Simulation summary

Formula, Case, Method, Remark, Pair interaction energy at an interatomic distance of 0.125 Å [eV], Pair interaction energy at an interatomic distance of 0.15 Å [eV], Pair interaction energy at an interatomic distance of 0.2 Å [eV], Pair interaction energy at an interatomic distance of 0.25 Å [eV], Pair interaction energy at an interatomic distance of 0.3 Å [eV], Pair interaction energy at an interatomic distance of 0.35 Å [eV]
isolated neutral B–In atom pair, "lowest-lying state found, measured from the free-atom dissociation limit", scalar-relativistic LDA, not checked against measurements, 11131.7, 8106.6, 4787.0, 3018.8, 1982.6, 1356.4